Relaxed structures from a DFT study of Co substituting for Rh at the coincidence interface of RhAl(110) with O-terminated α-quartz SiO2(0001)

They can include metastable forms and reference structures, such as a clean host or a free molecule. Learned potentials proposed many of the starting structures, and made any amorphous part.

A periodic cell (Al61CoO72Rh60Si30, net moment 1.4 μB), relaxed in r2SCAN with the first 38 atoms held:
224
Lattice="0 8.4245 0 -14.8926 0 0 0.5693 0.2004 23.4122" pbc="T T T"
Al -10.177 3.389 0.026
Al -4.3 7.672 0.021
Rh -2.67 1.131 0.125
Al -13.15 7.569 0.123
Rh -14.691 1.071 0.217
Rh -8.863 1.084 0.192
Rh -11.723 1.167 0.22
Rh -5.828 1.233 0.186
Rh -11.788 5.259 0.218
Rh -14.634 5.407 0.199
Rh -8.808 5.444 0.193
Rh -5.75 5.397 0.224
Rh -2.781 5.425 0.198
Si -7.641 7.001 20.704
Si -2.621 7.114 20.727
Si -10.2 2.523 20.787
Si -0.187 2.791 20.788
Si -5.125 2.963 20.756
Si -12.622 6.789 20.821
O -1.437 8.027 21.31
O -3.936 3.695 21.536
O -11.61 2.44 21.59
O -14.025 6.661 21.62
O -8.972 6.839 21.62
O -6.437 7.47 21.654
O -1.427 2.673 21.831
O -6.325 2.757 21.832
O -9.073 2.814 21.922
O -14.063 3.468 21.922
O -3.625 6.866 21.979
O -11.574 7.216 22.04
Al -0.347 7.653 22.608
Al -12.498 3.417 22.828
Al -9.851 7.687 22.899
Al -3.614 3.521 23.243
Al -6.742 3.625 23.315
Al -0.682 3.595 23.274
Al -6.664 7.776 23.361
Al -1.287 1.241 2.146
Al -7.281 1.262 2.139
Al -4.257 1.27 2.083
Rh -2.77 3.341 2.113
Rh -14.691 3.365 2.133
Al -7.256 5.485 2.132
Al -1.295 5.472 2.118
Al -13.203 1.262 2.174
Al -10.229 1.251 2.179
Rh -11.708 3.347 2.191
Rh -8.722 3.377 2.164
Rh -5.761 3.372 2.158
Al -13.199 5.45 2.197
Al -10.234 5.479 2.172
Al -4.264 5.469 2.154
Rh -14.703 7.543 2.194
Rh -11.686 7.568 2.192
Rh -8.734 7.583 2.19
Rh -5.759 7.598 2.162
Rh -2.79 7.597 2.165
Rh -2.784 1.277 4.249
Al -13.201 3.362 4.229
Al -10.23 3.372 4.237
Al -7.238 3.377 4.232
Al -4.271 3.366 4.197
Al -1.282 3.365 4.187
Rh -2.779 5.465 4.243
Al -13.2 7.575 4.22
Al -7.26 7.589 4.224
Al -4.261 7.589 4.209
Al -1.3 7.573 4.225
Rh -14.689 1.256 4.261
Rh -11.709 1.265 4.302
Rh -8.738 1.287 4.289
Rh -5.76 1.271 4.256
Rh -14.695 5.47 4.278
Rh -11.708 5.477 4.295
Rh -8.731 5.48 4.285
Rh -5.761 5.492 4.267
Al -10.207 7.583 4.26
Al -1.296 1.258 6.346
Rh -14.689 3.37 6.32
Rh -5.763 3.384 6.341
Rh -2.785 3.37 6.3
Rh -14.682 7.582 6.329
Rh -5.769 7.592 6.333
Rh -2.788 7.581 6.31
Al -13.193 1.266 6.391
Al -10.223 1.277 6.418
Al -7.242 1.274 6.389
Al -4.283 1.267 6.362
Rh -11.71 3.378 6.369
Rh -8.738 3.389 6.356
Al -13.198 5.477 6.396
Al -10.22 5.481 6.402
Al -7.246 5.49 6.396
Al -4.269 5.479 6.366
Al -1.298 5.476 6.367
Rh -11.715 7.589 6.365
Rh -8.73 7.599 6.363
Rh -2.777 1.234 8.383
Rh -14.683 1.252 8.417
Al -1.293 3.348 8.377
Al -4.276 3.37 8.424
Rh -2.79 5.478 8.392
Rh 0.203 5.484 8.427
Al -4.324 7.58 8.433
Al -1.246 7.59 8.428
Rh -11.718 1.316 8.518
Rh -8.734 1.279 8.463
Rh -5.759 1.264 8.454
Al -13.213 3.378 8.467
Al -10.227 3.384 8.52
Al -7.262 3.38 8.451
Rh -11.707 5.425 8.499
Rh -8.727 5.503 8.456
Rh -5.76 5.497 8.472
Al -13.215 7.573 8.476
Al -10.24 7.593 8.452
Al -7.219 7.609 8.517
Rh -2.75 7.48 10.348
Rh -8.737 3.347 10.422
Rh -5.742 3.307 10.409
Rh -2.806 3.426 10.36
Rh 0.112 3.405 10.351
Rh -11.743 7.538 10.386
Rh -8.765 7.547 10.402
Co -11.803 3.308 10.511
Rh 0.169 7.43 10.501
Al -13.354 1.186 10.635
Rh -5.697 7.603 10.551
Al -4.099 1.227 10.691
Al -10.214 1.305 10.661
Rh -1.365 1.254 10.68
Al -13.207 5.451 10.713
Al -7.251 5.572 10.662
Al -1.341 5.397 10.842
Al -10.163 5.491 10.757
Al -7.175 1.267 10.909
Al -4.253 5.513 10.866
O -9.864 0.337 12.127
O -12.513 4.411 12.05
O -7.082 4.646 12.186
O -13.269 1.496 12.362
O -4.081 1.428 12.544
O -10.332 5.672 12.505
O -7.579 1.454 12.629
Al -3.983 3.26 12.644
Al -1.763 7.493 12.555
O -4.581 5.093 12.678
O -1.424 5.681 12.72
O -5.459 7.612 12.803
O -0.17 8.066 12.921
Si -8.765 0.598 13.314
Si -11.452 4.809 13.26
Si -6.052 4.816 13.404
Si -4.5 0.191 13.527
Si -13.906 0.605 13.536
O -2.539 3.386 13.564
O -10.751 3.513 13.926
O -8.164 7.643 13.914
O -5.44 3.338 13.984
Si -1.635 4.625 13.958
O -2.98 7.839 13.987
O -12.737 8.13 14.212
O -12.29 5.554 14.424
O -0.232 4.058 14.513
O -9.531 1.301 14.559
O 0.277 1.463 14.707
O -6.765 5.526 14.656
O -4.927 0.944 14.901
O -2.34 5.519 15.114
Si -10.284 2.587 15.157
Si -7.707 6.772 15.175
Si -12.655 6.891 15.241
Si -5.348 2.427 15.383
Si -0.171 2.773 15.507
Si -2.784 7.009 15.473
O -11.602 2.204 16.013
O -6.795 2.425 16.031
O -9.045 6.327 15.979
O -14.09 6.739 15.979
O -4.214 6.989 16.15
O -1.619 2.538 16.181
O -9.257 3.308 16.189
O -6.784 7.56 16.246
O -4.218 3.069 16.333
O -11.536 7.15 16.366
O -1.629 7.696 16.353
O -14.008 3.104 16.669
Si -7.915 3.015 17.037
Si -10.093 6.954 17.048
Si -0.251 7.221 17.098
Si -5.455 7.356 17.132
Si -12.524 2.801 17.193
Si -2.831 2.913 17.174
O -9.63 8.404 17.582
O -7.406 4.405 17.658
O -11.949 4.187 17.776
O -5.157 0.327 17.881
O 0.294 8.491 17.932
O -2.515 4.292 17.955
O -0.521 5.988 18.098
O -8.116 1.966 18.241
O -5.569 6.147 18.185
O -2.976 1.728 18.253
O -12.588 1.723 18.39
O -10.202 6.001 18.355
Si -8.872 0.671 18.828
Si -6.461 4.971 18.839
Si -1.412 4.94 18.947
Si -4.043 0.757 18.98
Si -11.115 4.839 18.99
Si -13.613 0.682 19.056
O -5.537 3.789 19.418
O -0.449 3.78 19.545
O -3.301 7.84 19.456
O -7.837 8.059 19.486
O -10.2 3.735 19.71
O -12.715 7.944 19.713
O -9.903 1.146 19.99
O -7.351 5.554 20.041
O -12.14 5.432 20.108
O 0.424 1.424 20.21
O -4.709 1.482 20.239
O -2.104 5.681 20.185

A periodic cell (Al61CoO72Rh60Si30, net moment 1.4 μB), relaxed in r2SCAN with the first 38 atoms held:
224
Lattice="0 8.4245 0 -14.8926 0 0 0.5693 0.2004 23.4122" pbc="T T T"
Al -10.177 3.389 0.026
Al -4.3 7.672 0.021
Rh -2.67 1.131 0.125
Al -13.15 7.569 0.123
Rh -14.691 1.071 0.217
Rh -8.863 1.084 0.192
Rh -11.723 1.167 0.22
Rh -5.828 1.233 0.186
Rh -11.788 5.259 0.218
Rh -14.634 5.407 0.199
Rh -8.808 5.444 0.193
Rh -5.75 5.397 0.224
Rh -2.781 5.425 0.198
Si -7.641 7.001 20.704
Si -2.621 7.114 20.727
Si -10.2 2.523 20.787
Si -0.187 2.791 20.788
Si -5.125 2.963 20.756
Si -12.622 6.789 20.821
O -1.437 8.027 21.31
O -3.936 3.695 21.536
O -11.61 2.44 21.59
O -14.025 6.661 21.62
O -8.972 6.839 21.62
O -6.437 7.47 21.654
O -1.427 2.673 21.831
O -6.325 2.757 21.832
O -9.073 2.814 21.922
O -14.063 3.468 21.922
O -3.625 6.866 21.979
O -11.574 7.216 22.04
Al -0.347 7.653 22.608
Al -12.498 3.417 22.828
Al -9.851 7.687 22.899
Al -3.614 3.521 23.243
Al -6.742 3.625 23.315
Al -0.682 3.595 23.274
Al -6.664 7.776 23.361
Al -1.289 1.238 2.144
Al -7.28 1.258 2.139
Al -4.258 1.267 2.085
Rh -2.773 3.338 2.112
Rh -14.693 3.363 2.13
Al -7.256 5.483 2.132
Al -1.298 5.469 2.117
Al -10.227 1.247 2.178
Al -13.204 1.258 2.173
Rh -11.708 3.345 2.189
Rh -8.721 3.375 2.166
Rh -5.762 3.37 2.16
Al -13.2 5.448 2.196
Al -10.232 5.476 2.171
Al -4.266 5.467 2.155
Rh -14.705 7.539 2.192
Rh -11.684 7.564 2.188
Rh -8.733 7.579 2.191
Rh -5.76 7.596 2.165
Rh -2.793 7.594 2.166
Al -13.204 3.358 4.221
Al -10.228 3.368 4.231
Al -7.237 3.373 4.234
Al -4.274 3.362 4.198
Al -1.286 3.36 4.182
Rh -2.783 5.46 4.244
Al -13.2 7.571 4.215
Al -7.26 7.585 4.229
Al -4.264 7.586 4.213
Al -1.304 7.569 4.224
Rh -14.693 1.251 4.256
Rh -11.708 1.259 4.292
Rh -8.735 1.279 4.292
Rh -5.762 1.267 4.261
Rh -2.786 1.273 4.251
Rh -14.7 5.466 4.273
Rh -11.708 5.475 4.289
Rh -8.73 5.476 4.291
Rh -5.764 5.488 4.271
Al -10.206 7.578 4.262
Rh -14.695 3.363 6.312
Rh -11.709 3.374 6.347
Rh -5.767 3.379 6.348
Rh -2.787 3.365 6.299
Rh -14.688 7.576 6.322
Rh -5.773 7.588 6.341
Rh -2.791 7.576 6.312
Al -13.201 1.256 6.375
Al -10.215 1.264 6.408
Al -7.245 1.265 6.399
Al -4.285 1.261 6.365
Al -1.294 1.251 6.352
Rh -8.738 3.383 6.367
Al -13.208 5.473 6.38
Al -10.219 5.48 6.403
Al -7.252 5.488 6.407
Al -4.272 5.476 6.365
Al -1.302 5.472 6.367
Rh -11.717 7.582 6.35
Rh -8.728 7.589 6.378
Rh -14.675 1.241 8.427
Rh -2.782 1.227 8.386
Rh -11.711 1.27 8.437
Al -1.297 3.34 8.376
Al -13.22 3.368 8.427
Al -7.262 3.371 8.446
Al -4.268 3.365 8.42
Rh -2.798 5.474 8.392
Rh 0.198 5.479 8.421
Al -4.33 7.575 8.442
Al -1.245 7.586 8.427
Rh -8.728 1.213 8.504
Rh -5.764 1.251 8.465
Al -10.225 3.364 8.481
Rh -11.718 5.463 8.455
Rh -8.739 5.537 8.518
Rh -5.77 5.501 8.473
Al -13.224 7.572 8.474
Al -10.246 7.588 8.473
Al -7.238 7.605 8.563
Rh 0.113 3.4 10.338
Rh -2.754 7.475 10.346
Rh -11.78 3.265 10.403
Rh -8.718 3.329 10.391
Rh -5.72 3.316 10.395
Rh -2.802 3.424 10.364
Rh -11.756 7.556 10.393
Rh 0.163 7.438 10.5
Co -8.829 7.569 10.507
Al -7.229 5.538 10.637
Rh -5.728 7.594 10.568
Al -13.311 1.226 10.721
Al -4.087 1.22 10.692
Rh -1.362 1.249 10.681
Al -10.267 1.313 10.66
Al -10.247 5.405 10.657
Al -13.231 5.436 10.751
Al -1.337 5.391 10.831
Al -7.157 1.292 10.889
Al -4.254 5.513 10.871
O -9.679 0.24 12
O -12.601 4.508 12.166
O -7.146 4.708 12.216
O -13.447 1.519 12.44
O -10.344 5.727 12.395
O -4.104 1.417 12.54
O -7.521 1.472 12.626
Al -4.018 3.251 12.645
Al -1.781 7.465 12.56
O -4.613 5.082 12.672
O -1.457 5.644 12.701
O -5.476 7.601 12.806
O -0.208 7.983 13.031
Si -8.704 0.602 13.286
Si -11.429 4.884 13.25
Si -6.083 4.825 13.409
Si -4.515 0.181 13.527
Si -13.987 0.58 13.612
O -2.576 3.368 13.567
O -10.677 3.6 13.89
Si -1.654 4.599 13.949
O -8.135 7.665 13.941
O -5.473 3.338 13.982
O -3.004 7.822 13.985
O -12.75 8.165 14.247
O -9.586 1.321 14.439
O -0.25 4.024 14.495
O -12.16 5.627 14.484
O -6.771 5.526 14.684
O 0.21 1.411 14.811
O -4.933 0.943 14.9
Si -10.283 2.616 15.1
O -2.346 5.507 15.106
Si -7.71 6.772 15.201
Si -12.636 6.934 15.281
Si -5.36 2.425 15.38
Si -0.193 2.776 15.535
Si -2.789 6.996 15.47
O -11.618 2.253 15.942
O -6.804 2.399 16.035
O -9.071 6.342 15.974
O -14.077 6.726 15.994
O -1.642 2.584 16.215
O -9.249 3.271 16.168
O -4.218 6.983 16.154
O -4.244 3.079 16.338
O -6.792 7.552 16.279
O -1.632 7.681 16.347
O -11.55 7.228 16.432
O -14.011 3.138 16.67
Si -7.915 3.01 17.037
Si -10.095 6.977 17.067
Si -0.255 7.211 17.098
Si -5.451 7.349 17.146
Si -12.52 2.81 17.162
Si -2.864 2.936 17.193
O -7.404 4.409 17.642
O -9.594 8.419 17.583
O -11.93 4.179 17.772
O -5.159 0.322 17.891
O 0.281 8.478 17.942
O -2.562 4.311 17.985
O -0.536 5.975 18.092
O -5.56 6.139 18.197
O -12.58 1.699 18.333
O -2.995 1.741 18.264
O -8.109 1.988 18.265
O -10.198 6.011 18.365
Si -8.857 0.684 18.839
Si -6.466 4.966 18.836
Si -13.605 0.681 19.041
Si -4.047 0.756 18.988
Si -11.111 4.841 18.99
Si -1.426 4.939 18.953
O -5.548 3.78 19.417
O -0.465 3.774 19.543
O -3.298 7.84 19.455
O -7.825 8.07 19.496
O -10.197 3.739 19.715
O -12.71 7.948 19.715
O -9.903 1.145 19.992
O -7.359 5.555 20.033
O -12.143 5.432 20.103
O 0.446 1.439 20.197
O -2.098 5.681 20.201
O -4.712 1.477 20.25

A periodic cell (Al61CoO72Rh60Si30, net moment 0.8 μB), relaxed in r2SCAN with the first 38 atoms held:
224
Lattice="0 8.4245 0 -14.8926 0 0 0.5693 0.2004 23.4122" pbc="T T T"
Al -10.177 3.389 0.026
Al -4.3 7.672 0.021
Rh -2.67 1.131 0.125
Al -13.15 7.569 0.123
Rh -14.691 1.071 0.217
Rh -8.863 1.084 0.192
Rh -11.723 1.167 0.22
Rh -5.828 1.233 0.186
Rh -11.788 5.259 0.218
Rh -14.634 5.407 0.199
Rh -8.808 5.444 0.193
Rh -5.75 5.397 0.224
Rh -2.781 5.425 0.198
Si -7.641 7.001 20.704
Si -2.621 7.114 20.727
Si -10.2 2.523 20.787
Si -0.187 2.791 20.788
Si -5.125 2.963 20.756
Si -12.622 6.789 20.821
O -1.437 8.027 21.31
O -3.936 3.695 21.536
O -11.61 2.44 21.59
O -14.025 6.661 21.62
O -8.972 6.839 21.62
O -6.437 7.47 21.654
O -1.427 2.673 21.831
O -6.325 2.757 21.832
O -9.073 2.814 21.922
O -14.063 3.468 21.922
O -3.625 6.866 21.979
O -11.574 7.216 22.04
Al -0.347 7.653 22.608
Al -12.498 3.417 22.828
Al -9.851 7.687 22.899
Al -3.614 3.521 23.243
Al -6.742 3.625 23.315
Al -0.682 3.595 23.274
Al -6.664 7.776 23.361
Al -1.286 1.239 2.146
Al -7.278 1.26 2.138
Al -4.255 1.268 2.084
Rh -2.769 3.339 2.112
Rh -14.69 3.364 2.131
Al -7.254 5.483 2.132
Al -1.295 5.47 2.118
Al -10.226 1.249 2.177
Al -13.203 1.259 2.173
Rh -11.706 3.345 2.188
Rh -8.718 3.376 2.16
Rh -5.758 3.37 2.158
Al -13.197 5.449 2.198
Al -10.231 5.477 2.171
Al -4.264 5.467 2.156
Rh -14.702 7.54 2.192
Rh -11.682 7.565 2.186
Rh -8.73 7.579 2.188
Rh -5.756 7.597 2.163
Rh -2.789 7.595 2.165
Al -13.199 3.36 4.222
Al -10.224 3.37 4.228
Al -7.233 3.375 4.229
Al -4.269 3.364 4.198
Al -1.281 3.362 4.185
Rh -2.777 5.461 4.244
Al -13.196 7.571 4.215
Al -7.255 7.586 4.222
Al -4.258 7.586 4.211
Al -1.298 7.57 4.225
Rh -14.688 1.253 4.258
Rh -11.705 1.261 4.291
Rh -8.731 1.283 4.282
Rh -5.756 1.268 4.257
Rh -2.781 1.273 4.251
Rh -14.694 5.467 4.276
Rh -11.702 5.477 4.291
Rh -8.725 5.475 4.286
Rh -5.76 5.489 4.271
Al -10.202 7.578 4.255
Rh -14.686 3.365 6.314
Rh -11.701 3.379 6.344
Rh -5.761 3.383 6.341
Rh -2.782 3.365 6.301
Rh -14.679 7.577 6.324
Rh -11.707 7.582 6.346
Rh -5.768 7.586 6.333
Rh -2.785 7.576 6.312
Al -13.189 1.258 6.379
Al -10.211 1.269 6.402
Al -7.239 1.269 6.39
Al -4.282 1.263 6.364
Al -1.287 1.253 6.354
Rh -8.733 3.39 6.355
Al -13.196 5.475 6.387
Al -10.194 5.48 6.419
Al -7.262 5.487 6.42
Al -4.265 5.475 6.367
Al -1.294 5.472 6.371
Rh -8.721 7.586 6.361
Rh -14.667 1.244 8.426
Rh -2.776 1.228 8.384
Rh -11.695 1.276 8.438
Al -1.287 3.341 8.379
Al -13.206 3.37 8.429
Al -7.27 3.4 8.435
Al -4.274 3.363 8.425
Rh -14.685 5.48 8.425
Rh -2.789 5.473 8.394
Al -10.22 7.566 8.436
Al -4.325 7.577 8.432
Al -1.236 7.588 8.429
Rh -8.722 1.266 8.464
Rh -5.762 1.258 8.455
Al -10.203 3.397 8.477
Rh -11.694 5.466 8.454
Co -8.723 5.505 8.463
Rh -5.767 5.492 8.465
Al -13.206 7.577 8.474
Al -7.235 7.577 8.508
Rh 0.124 3.4 10.34
Rh -2.749 7.475 10.345
Rh -11.759 3.283 10.397
Rh -5.749 3.305 10.403
Rh -8.715 3.364 10.387
Rh -2.802 3.423 10.36
Rh -11.733 7.54 10.386
Rh -8.774 7.514 10.383
Rh 0.182 7.441 10.496
Rh -5.704 7.59 10.541
Al -7.264 5.555 10.633
Al -13.29 1.231 10.71
Al -4.097 1.221 10.685
Al -10.257 1.306 10.678
Rh -1.356 1.25 10.671
Al -10.184 5.456 10.745
Al -13.206 5.444 10.763
Al -1.326 5.394 10.823
Al -7.181 1.253 10.883
Al -4.255 5.508 10.869
O -9.859 0.324 12.117
O -12.635 4.484 12.178
O -7.083 4.652 12.173
O -13.397 1.493 12.433
O -4.093 1.416 12.535
O -10.375 5.677 12.485
O -7.591 1.455 12.599
Al -4.004 3.249 12.645
Al -1.777 7.461 12.558
O -4.586 5.088 12.677
O -1.439 5.643 12.697
O -5.474 7.605 12.792
O -0.206 7.999 13.007
Si -8.767 0.6 13.305
Si -11.478 4.826 13.29
Si -6.063 4.818 13.398
Si -4.512 0.18 13.52
Si -13.964 0.566 13.602
O -2.558 3.366 13.559
O -10.742 3.52 13.91
Si -1.639 4.598 13.945
O -8.158 7.653 13.914
O -5.456 3.335 13.98
O -3.001 7.819 13.98
O -12.751 8.116 14.237
O -9.531 1.311 14.546
O -0.239 4.018 14.495
O -12.212 5.558 14.531
O -6.783 5.523 14.649
O 0.239 1.407 14.799
O -4.938 0.94 14.893
Si -10.288 2.596 15.145
O -2.331 5.507 15.1
Si -7.72 6.772 15.175
Si -12.648 6.901 15.291
Si -5.36 2.421 15.379
Si -0.183 2.765 15.529
Si -2.789 6.992 15.466
O -11.61 2.216 16
O -6.808 2.416 16.026
O -9.068 6.341 15.97
O -14.091 6.729 16.008
O -4.222 6.969 16.141
O -1.635 2.566 16.203
O -9.263 3.307 16.19
O -4.237 3.068 16.335
O -6.79 7.546 16.252
O -11.552 7.208 16.43
O -1.643 7.684 16.354
O -14.012 3.128 16.674
Si -7.92 3.019 17.036
Si -10.094 6.971 17.062
Si -0.266 7.218 17.108
Si -5.455 7.346 17.13
Si -12.526 2.808 17.187
Si -2.854 2.924 17.186
O -7.402 4.411 17.647
O -9.602 8.413 17.587
O -11.943 4.186 17.781
O -5.155 0.319 17.875
O 0.272 8.489 17.947
O -2.55 4.301 17.975
O -0.542 5.986 18.107
O -5.565 6.145 18.191
O -2.989 1.733 18.26
O -8.11 1.983 18.254
O -12.596 1.717 18.375
O -10.192 6.005 18.363
Si -8.858 0.682 18.836
Si -6.463 4.97 18.837
Si -4.049 0.753 18.981
Si -11.109 4.842 18.991
Si -1.428 4.937 18.955
Si -13.617 0.681 19.054
O -5.542 3.788 19.42
O -0.462 3.773 19.543
O -3.302 7.838 19.457
O -7.825 8.07 19.495
O -10.197 3.737 19.714
O -12.716 7.944 19.713
O -9.9 1.146 19.992
O -7.356 5.555 20.036
O -12.137 5.433 20.11
O 0.432 1.426 20.215
O -4.717 1.479 20.24
O -2.106 5.676 20.202

A slab (Al61CoO72Rh60Si30, net moment 4.4 μB), relaxed in r2SCAN with the first 38 atoms held:
224
Lattice="0 8.4245 0 -14.8926 0 0 0 0 36.87" pbc="T T F"
Si -5.125 2.963 15.341
Si -7.641 7.001 15.289
Si -2.621 7.114 15.312
Si -10.2 2.523 15.372
Si -0.187 2.791 15.373
Si -12.622 6.789 15.406
O -1.437 8.027 15.895
O -3.936 3.695 16.121
O -11.61 2.44 16.175
O -14.025 6.661 16.205
O -8.972 6.839 16.205
O -6.437 7.47 16.239
O -1.427 2.673 16.416
O -6.325 2.757 16.416
O -9.073 2.814 16.507
O -14.063 3.468 16.507
O -3.625 6.866 16.564
O -11.574 7.216 16.624
Al -0.347 7.653 17.193
Al -12.498 3.417 17.413
Al -9.851 7.687 17.483
Al -3.614 3.521 17.828
Al -6.742 3.625 17.899
Al -0.682 3.595 17.859
Al -6.664 7.776 17.946
Al -9.608 3.59 18.023
Al -3.731 7.873 18.018
Rh -2.101 1.332 18.122
Al -12.581 7.77 18.12
Rh -14.122 1.272 18.214
Rh -8.294 1.284 18.189
Rh -11.154 1.368 18.217
Rh -5.258 1.433 18.183
Rh -11.219 5.459 18.215
Rh -14.065 5.607 18.196
Rh -8.239 5.644 18.19
Rh -5.18 5.597 18.221
Rh -2.212 5.625 18.195
O -2.75 1.038 6.5
O -8.44 1.5 6.645
O -6.137 5.407 6.627
O -11.154 5.582 6.606
O -4.103 1.056 6.682
O -13.624 1.513 6.816
O -1.944 4.701 6.778
O -10.154 6.41 7.567
O -5.234 6.353 7.574
O -12.614 2.353 7.749
O -7.538 2.224 7.77
Si -8.527 0.997 8.18
Si -3.43 1.279 8.244
Si -6.11 5.149 8.223
Si -11.075 5.219 8.18
Si -2.045 4.264 8.332
Si -13.467 1.124 8.382
O -2.78 2.786 8.406
O -10.401 3.881 8.716
O -7.963 8.016 8.658
O -12.765 8.184 8.82
O -2.748 8.321 8.807
O -5.371 3.91 8.883
O -9.789 1.351 9.119
O -0.624 3.973 9.095
O -2.641 5.585 9.11
O -4.755 1.388 9.22
O -7.346 5.526 9.182
O -12.265 5.624 9.19
O -14.658 1.445 9.415
Si -10.3 2.715 9.815
Si -7.878 6.906 9.822
Si -2.874 7.041 9.807
Si -12.751 6.986 9.907
Si -5.294 2.707 9.957
Si -0.334 2.789 10.14
O -11.739 2.402 10.496
O -9.327 6.581 10.476
O -14.213 6.782 10.521
O -4.344 6.965 10.496
O -6.757 2.419 10.594
O -1.681 2.393 10.93
O -9.271 3.175 10.969
O -1.808 7.322 11.014
O -6.887 7.451 10.974
O -4.261 3.161 11.122
O -11.749 7.338 11.129
O -14.118 3.273 11.211
Si -5.421 7.315 11.644
Si -12.656 2.884 11.743
Si -7.829 2.985 11.664
Si -10.259 7.104 11.69
Si -0.36 7.159 11.69
Si -2.863 2.932 11.886
O -9.689 0.086 12.223
O -7.355 4.411 12.238
O -5.077 0.289 12.391
O -12.023 4.199 12.415
O -14.748 0.049 12.514
O -2.445 4.348 12.542
O -12.723 1.697 12.84
O -0.383 5.97 12.783
O -5.463 6.132 12.752
O -7.978 1.952 12.901
O -10.267 6.045 12.926
O -3.006 1.811 13.031
Si -8.834 0.704 13.44
Si -6.4 4.995 13.406
Si -13.698 0.651 13.589
Si -4.081 0.746 13.585
Si -11.129 4.848 13.581
Si -1.36 4.96 13.559
O -5.506 3.806 14.016
O -0.426 3.776 14.144
O -3.324 7.839 14.069
O -7.843 8.046 14.074
O -10.203 3.737 14.289
O -12.768 7.931 14.273
O -9.878 1.15 14.602
O -7.311 5.573 14.606
O -12.121 5.423 14.739
O -14.468 1.421 14.796
O -4.812 1.446 14.835
O -2.077 5.683 14.8
Al -0.718 1.443 20.143
Al -6.706 1.46 20.13
Al -3.683 1.471 20.08
Rh -2.199 3.543 20.121
Rh -14.128 3.569 20.138
Al -6.683 5.682 20.122
Al -3.689 5.668 20.149
Al -0.728 5.674 20.115
Al -9.661 1.45 20.168
Al -12.639 1.463 20.166
Rh -11.144 3.546 20.184
Rh -8.149 3.575 20.155
Rh -5.183 3.57 20.157
Al -12.634 5.651 20.19
Al -9.667 5.677 20.159
Rh -14.137 7.744 20.192
Rh -11.12 7.768 20.184
Rh -8.163 7.779 20.181
Rh -5.185 7.797 20.16
Rh -2.22 7.801 20.174
Al -12.639 3.563 22.227
Al -9.662 3.569 22.222
Al -6.66 3.573 22.222
Al -3.693 3.567 22.21
Al -0.712 3.567 22.203
Al -12.636 7.777 22.22
Al -9.639 7.78 22.241
Al -6.685 7.787 22.217
Al -3.687 7.792 22.215
Al -0.728 7.778 22.233
Rh -14.124 1.459 22.261
Rh -11.146 1.461 22.284
Rh -8.165 1.481 22.265
Rh -5.181 1.466 22.251
Rh -2.209 1.482 22.268
Rh -14.131 5.673 22.276
Rh -11.141 5.677 22.276
Rh -8.159 5.672 22.267
Rh -5.185 5.691 22.258
Rh -2.206 5.668 22.255
Al -6.672 1.474 24.345
Rh -14.12 3.577 24.346
Rh -8.168 3.577 24.341
Rh -5.186 3.58 24.336
Al -3.698 5.679 24.349
Rh -14.122 7.787 24.344
Rh -11.138 7.788 24.345
Rh -8.162 7.794 24.344
Rh -5.192 7.791 24.344
Rh -2.212 7.786 24.347
Al -12.639 1.468 24.369
Al -9.654 1.472 24.36
Al -3.695 1.477 24.359
Al -0.716 1.47 24.358
Rh -11.144 3.578 24.351
Rh -2.204 3.584 24.353
Al -12.632 5.681 24.357
Al -9.65 5.681 24.359
Al -6.679 5.683 24.35
Al -0.719 5.681 24.362
Rh -14.114 1.449 26.427
Rh -11.134 1.473 26.422
Rh -8.166 1.471 26.413
Rh -5.2 1.502 26.42
Rh -2.207 1.468 26.428
Rh -14.112 5.703 26.419
Rh -11.139 5.682 26.418
Rh -8.166 5.686 26.414
Rh -5.196 5.655 26.417
Rh -2.21 5.682 26.43
Al -3.732 7.793 26.45
Al -12.631 3.575 26.483
Al -9.649 3.578 26.483
Al -6.708 3.579 26.465
Al -3.7 3.574 26.481
Al -0.689 3.555 26.478
Al -12.601 7.792 26.462
Al -9.655 7.789 26.481
Al -6.682 7.79 26.475
Al -0.712 7.803 26.483
Al -3.687 1.407 28.546
Rh -14.11 3.604 28.467
Rh -11.132 3.572 28.475
Rh -8.159 3.576 28.48
Rh -5.205 3.574 28.546
Rh -2.22 3.605 28.526
Rh -14.096 7.763 28.509
Rh -11.141 7.788 28.478
Rh -8.169 7.79 28.471
Rh -5.21 7.791 28.457
Rh -2.218 7.761 28.497
Al -12.644 1.479 28.625
Al -9.65 1.47 28.636
Al -0.697 5.649 28.585
Al -12.608 5.668 28.645
Al -9.652 5.681 28.634
Al -3.727 5.744 28.563
Al -6.699 1.46 28.653
Co -0.708 1.524 28.69
Al -6.698 5.694 28.654
Al -0.713 8.023 30.311
Al -3.691 3.57 30.368
